Within r2SCAN meta-GGA, Fe13Ir3 in Pm-3m, #221 is found to have a shear modulus μ of 89 GPa and a Young's modulus E of 233 GPa. Within r2SCAN meta-GGA, MnCoAl2 in P4/mmm, #123 is found to have a root mean square Fermi velocity of 5.74 10⁵ m/s, an a-axis plasma energy ħω_p of 4.14 eV, a ħω_p,b of 4.14 eV and an unscreened plasma frequency along c of 5.82 eV. Within HSE06 hybrid DFT, Ba2Zn2B6O13 in P-1, #2 is found to have a theoretical smallest direct gap of 6.27 eV. ScHf3N2 in P63/mmc, #194 was studied in r2SCAN meta-GGA, where its magnetization M equals 0.0 μB/atom. A (010)-oriented surface of BiInO4 in P21/c, #14 was studied in r2SCAN meta-GGA (remark: may be polar), where its surface energy γ equals 1.4 J m-2. Ru4Ir3 in P63/m, #176 was studied in r2SCAN meta-GGA, where its bulk modulus equals 358 GPa. Ag3BiSe4 in C2/m, #12 was studied in r2SCAN+rVV10, where its formation enthalpy equals -0.2 eV/atom. A (100)-oriented surface of Sc2CuGa3 in Pmm2, #25 was studied in r2SCAN meta-GGA, where its surface energy γ equals 1.4 J m-2.